Simulation summary

When a film of Cu3Au(111) on CoSi(110) (FeSi structure) is calculated with r2SCAN+rVV10, the W_sep is 2.76 J/m2, the W_ad (capped at 2γ_metal) is 2.76 J/m2 and the separation between the metal and substrate slabs is 1.61 Å. We ran r2SCAN+rVV10 on Im-3m Mo(111) on Pnma YCuS2(001) (remark: this method failed a lab check: work of separation) and found that its W_sep is 1.42 J/m2.